HISS predicts that Cl occupying the oxygen site in amorphous 1:3:2 In-Ga-Zn oxide (where the host O had bonds of 1.89 Å to Ga and 1.99, 1.99 and 2.00 Å to Zn, Fermi level at the bottom of the conduction band, with respect to 1/2 Cl2 and 1/2 O2) (remark: a learned potential made the glass; not checked against measurements; one site in one model; includes a lasting rearrangement of the glass) has a formation energy (charge +1) of 2.57 eV. r2SCAN+rVV10//rev-vdW-DF2 predicts that CNH2/C49-TiSi2(021) (Si-terminated, a < c < b) (remark: the same calculation in rev-vdW-DF2 missed its lab check) has a formation energy (against CH4(g), NH3(g) and H2(g)) of 1.59 eV. DD-PBE0 gives Cl occupying the oxygen site in amorphous 10:1:1 In-Ga-Zn oxide (where the host O had bonds of 1.86 Å to Ga and 2.18, 2.24 and 2.28 Å to In, Fermi level at the bottom of the conduction band, with respect to 1/2 Cl2 and 1/2 O2) (remark: a learned potential made the glass; not checked against measurements; one site in one model; the ion has left its site, so it's more like an interstitial near a neutral vacancy; includes a lasting rearrangement of the glass) a formation energy (charge -1) of 2.41 eV. optB88-vdW//rev-vdW-DF2 predicts that the BOC(CF3)(CHC(CF3)(O)) surface species on Rh(211) (remark: the same calculation in rev-vdW-DF2 missed its lab check) has a formation energy (against BH3(g), H2O(g), CH4(g), HF(g) and H2(g)) of 5.17 eV. HSE06 hybrid DFT predicts that substitutional N at the O site in amorphous InGaZnO4 (where the host O had bonds of 1.91 Å to Zn and 2.16, 2.16 and 2.29 Å to In, Fermi level at the bottom of the conduction band, with respect to 1/2 N2 and 1/2 O2) (remark: a learned potential made the glass; not checked against measurements, and a related check on crystals missed; a single hole may be bound too weakly; one site in one model) has a formation energy (charge 0) of 4.96 eV. rev-vdW-DF2 predicts that CH3CH2CH2C(ads) on Ru(0001) (remark: this method missed its lab check) has a formation energy (against CH4(g) and H2(g)) of 1.89 eV. rev-vdW-DF2 gives P(CH3)2 adsorbed on Cu(111) (remark: this method missed its lab check) a formation energy (against CH4(g), PH3(g) and H2(g)) of -0.09 eV. optB88-vdW//rev-vdW-DF2 gives Ti(cyclo[CCHCHCHCHCH]) adsorbed on Al-terminated γ-TiAl(110) (remark: the same calculation in rev-vdW-DF2 missed its lab check) a formation energy (against Ti(s), CH4(g) and H2(g)) of 5.38 eV. optB88-vdW//rev-vdW-DF2 gives AlH3I(ads) on Mo(110) (remark: the same calculation in rev-vdW-DF2 missed its lab check; some starts fell apart, so it may be short-lived) a formation energy (against Al(s), HI(g) and H2(g)) of -3.78 eV. HSE06 hybrid DFT predicts that F_O in amorphous In-Zn oxide (In:Zn = 1:1) (at an O site originally bonded to Zn at 1.96 Å, In at 2.09 Å, In at 2.14 Å, Zn at 2.22 Å, Fermi level at the conduction band minimum, against ½F2 and ½O2) (remark: a learned potential made the glass; not checked against measurements; one site in one model; includes a lasting rearrangement of the glass) has a formation energy (charge -1) of 0.97 eV. RPBE//rev-vdW-DF2 gives WO(C2H5)F3 adsorbed on W(110) (remark: the same calculation in rev-vdW-DF2 missed its lab check) a formation energy (against W(s), CH4(g), HF(g), H2O(g) and H2(g)) of -1.03 eV. RPBE//rev-vdW-DF2 gives MoO2(NH3)Cl adsorbed on Mo/N-terminated β-Mo2N(001) (remark: the same calculation in rev-vdW-DF2 missed its lab check; some starts fell apart, so it may be short-lived) a formation energy (against Mo(s), HCl(g), NH3(g), H2O(g) and H2(g)) of -3.28 eV.